Computed values

Within hybrid DFT (HSE06), NiSnF$_6$ in R$\bar{3}$ is found to have a lowest q = 0 optical phonon frequency ν$_{opt}$ (minus sign if imaginary) of 97.30 cm-1.